Simulation summary

Task: estimate the HSE06 result for NaBiF₄ [P3].
Answer: theoretical energy gap 6.38 eV

Task: estimate the r²SCAN+rVV10 result for Tl₂HgO₂ [P3̄m1].
Answer: theoretical energy gap 1.68 eV

Q: What does HSE06 give for YHfRhAs₂ [R3m]?
A: The theoretical energy gap is 0.07 eV.

Task: estimate the HSE06 result for TlInSi₂Se₆ [Fdd2].
Answer: theoretical energy gap 2.68 eV